According to revTPSS, Ni5AlS2 in I4/mmm, tetragonal has a density of states within about 0.4 eV of the Fermi energy of 0.539 states/eV per atom.
According to optB88-vdW, Pd2BiTe3 in P-3m1, trigonal has a density of states within about 0.4 eV of the Fermi energy of 0.481 states/eV per atom.